DFT results

Q: What does DFT (r2SCAN) give for Nb₇C₃N₆ in #162 (rich: N)?
A: The surface energy of the most stable facet and termination in the N-rich limit is 1.14 J m-2 and the WF of the most easily formed facet in its most stable termination at the nitrogen-rich chemical potential limit is 4.95 eV.